First-principles data

BiZn4CsAs2 (space group P4/mmm, No. 123), 2 GPa by DFT (PBEsol) => lowest zone-center optical phonon frequency (negative if imaginary) -35.65 cm⁻¹
CoNiAgIr (space group Pmm2), +1% uniaxial strain along [010] by r2SCAN meta-GGA (remark: doubtful) => lowest zone-center optical phonon frequency (negative if imaginary) 71.83 cm⁻¹
AgAlTe2 (space group Pmn21), +0.8% biaxial strain in the (100) plane by PET-OMat-S (machine-learned potential) => lowest zone-center optical phonon frequency (negative if imaginary) 24.59 cm⁻¹
CuBaGe3 (space group I4mm, No. 107), using the BaAuGe3 cell parameters by r2SCAN meta-GGA => lowest zone-center optical phonon frequency (negative if imaginary) 89.07 cm⁻¹
CoSi (space group Pnma, No. 62), (001)-plane biaxial strain: -2.4% by DFT (PBEsol) => lowest zone-center optical phonon frequency (negative if imaginary) 136.9 cm⁻¹
LaGaO2S (space group P4mm) by SevenNet-l3i5+D3(BJ) (machine-learned potential) => lowest zone-center optical phonon frequency (negative if imaginary) 118.8 cm⁻¹
WAl2 (space group Cmcm) by r2SCAN meta-GGA => lowest zone-center optical phonon frequency (negative if imaginary) 129.1 cm⁻¹
hexagonal-diamond Ge (space group P63/mmc, No. 194) by GFN1-xTB (tight binding) => lowest zone-center optical phonon frequency (negative if imaginary) 48.42 cm⁻¹
Na2RbH3 (space group Immm, No. 71), +1.5% [001] uniaxial strain by DFT-LDA => lowest zone-center optical phonon frequency (negative if imaginary) 79.86 cm⁻¹
Sb3As (space group R-3m, No. 166) by SOGGA (remark: doubtful: it relaxed to a cell whose proportions differ from the given one's by over 8%) => lowest zone-center optical phonon frequency (negative if imaginary) 40.27 cm⁻¹
Ga2Ag2LaSr (space group P-3m1, No. 164) by DFT (PBEsol) => lowest zone-center optical phonon frequency (negative if imaginary) 66.94 cm⁻¹
Ta2Sn (space group P63/mmc) by DFT (PBEsol) => lowest zone-center optical phonon frequency (negative if imaginary) -71.47 cm⁻¹
TiRaO3 (space group Pm-3m, No. 221), using the RaHfO3 cell parameters by r2SCAN+D3(BJ)-ATM => lowest zone-center optical phonon frequency (negative if imaginary) -425.0 cm⁻¹, direction-averaged optical dielectric constant 6.487, orientationally averaged refractive index in the long-wavelength limit 2.547, linear birefringence (e-ray index minus o-ray index) 0.000
CoFeCrSi (space group F-43m, No. 216) by DFT (PBEsol) => lowest zone-center optical phonon frequency (negative if imaginary) 257.9 cm⁻¹
CoFe2Ge (space group P4/mmm, No. 123) by HISS => lowest zone-center optical phonon frequency (negative if imaginary) 179.4 cm⁻¹
OsO4 (space group I-42m), at 2 GPa by rVV10 => lowest zone-center optical phonon frequency (negative if imaginary) 132.2 cm⁻¹